| compound | symmetry | system | theory | remark | result |
|---|---|---|---|---|---|
| H-covered Ag(111) at a coverage of 10.4 H atoms/nm², starting from the clean surface | - | reaction H(g) → H(surface), cell area 0.86 nm² | RPBE//r2SCAN+rVV10 | r2SCAN+rVV10 missed its lab check | mean reaction energy (from zero up to this coverage) -1.94 eV |
| gaseous IrCp(CO)(N2) | - | name: carbonyl(cyclopentadienyl)(dinitrogen)iridium | binary-encounter-Bethe (BEB) theory on G0W0 levels//ωB97X-D3(BJ) | not checked against measurements | electron-impact ionization rate coefficient (Maxwellian electrons, kT = 2 eV) 1.5e-15 m³/s; electron-impact ionization rate coefficient (Maxwellian electrons, kT = 3 eV) 8.3e-15 m³/s; electron-impact ionization rate coefficient (Maxwellian electrons, kT = 5 eV) 4.2e-14 m³/s; electron-impact ionization rate coefficient (Maxwellian electrons, kT = 10 eV) 1.9e-13 m³/s |
| cubic Y2O3 | Ia-3 | F on O's site next to Zr on Y's site, in its lowest form at each charge | hybrid DFT (HSE06) | the supercell may bias an open shell's anisotropy; not checked against measurements | change in formation energy at a hydrostatic volume change of -1.5% (charge +1, Fermi level at the valence band top) -34 meV; change in formation energy at a hydrostatic volume change of +1.5% (charge +1, Fermi level at the valence band top) 27 meV; change in formation energy at -2% biaxial strain in the (001) plane in the most favourable orientation (charge +1, Fermi level at the valence band top) -31 meV; change in formation energy at +2% biaxial strain in the (001) plane in the most favourable orientation (charge +1, Fermi level at the valence band top) 50 meV; change in formation energy at -1% strain under uniaxial stress along [110] in the most favourable orientation (charge +1, Fermi level at the valence band top) -39 meV; change in formation energy at +1% strain under uniaxial stress along [110] in the most favourable orientation (charge +1, Fermi level at the valence band top) -12 meV |
| an adatom of Si on free-standing monolayer InSe | - | - | dielectric-dependent range-separated hybrid r2SCAN | the same atoms are lower as another defect; such values missed their lab check | transition level above valence band (+1/0) 1.74 eV; transition level below conduction band (+1/0) 1.44 eV; transition level relative to the vacuum level (+1/0) -5.21 eV; transition level above valence band (0/-1) 2.47 eV; transition level below conduction band (0/-1) 0.70 eV; transition level relative to the vacuum level (0/-1) -4.47 eV |